Computed values

Calculations on a neutral Zn-on-Hf antisite in Hf4CuZn (space group P4/mcc) (24-atom cell, from the pure elements) with r2SCAN yield an E_f of 0.43 eV. Calculations on the point defect V_{Cu}× in Ca4IrCu (space group C2/c, no. 15) (24-atom cell, from the pure elements) with HSE06 (remark: doubtful: it includes the strain energy of another functional's geometry) yield an E_f of 0.19 eV. Calculations on Ti2V2C3N (space group R-3m) with SevenNet-l3i5 (machine-learned potential) yield a V/N of 9.4 Å^3/atom. Calculations on a neutral Ir-on-Ga antisite (12-fold site) in ZrIrGa5 (space group P4/mmm) (28-atom cell, from the pure elements) with PET-OMat-S (machine-learned potential) yield an E_f of -1.32 eV. With r2SCAN+rVV10, we obtain for the point defect Ni_{Pt} in LaPtCu4 (space group P-6m2, no. 187) (1 in 6) an energy of substitution of 1.23 eV. With PET-OMAD-S (machine-learned potential), we obtain for the CaCu2Si (10-10) surface (space group P6_3/mmc, no. 194) (7.0 Å film) a surface energy γ of 1.42 J/m². With r2SCAN, we obtain for the VCo3Ga2 (110) surface (space group P4/mmm, no. 123) (11.4 Å film) an average nearest-neighbor distance of 2.421 Å, a height difference between the highest and lowest nuclei in the film of 10.03 Å and a closest atom–atom distance of 2.356 Å. Calculations on the point defect I_{Te} in KHgTlTe (space group F-43m, no. 216) (1 in 8) with r2SCAN yield an a-axis length of 8.197 Å, a mean dopant–neighbour distance over the 8 closest atoms of 3.653 Å and a ΔV/V (per-atom volumes) of 0.838 %.